First-principles data

We ran HSE06-D3(BJ) on r²SCAN+rVV10 geometries on one H2S molecule on free-standing monolayer h-BN with a triangular nine-atom hole (six B and three N) whose 9 rim atoms each carry one H (at the equilibrium physisorption geometry) and found that its calculated band gap at Γ for a periodic sheet of 96 atoms is 5.33 eV.
We ran r²SCAN+rVV10 on NH$_3$ (one molecule) on hexagonal bilayer SiO$_2$ (free-standing, no defects) (at the equilibrium physisorption geometry) and found that its calculated band gap at Γ for a periodic sheet of 84 atoms is 4.40 eV.
We ran HSE06-D3(BJ) on r²SCAN+rVV10 geometries on free-standing monolayer 1H-WS2 with one S vacancy in the upper face (in a periodic sheet of 80 atoms) and found that its calculated gap between the filled and empty levels at Γ is 1.93 eV.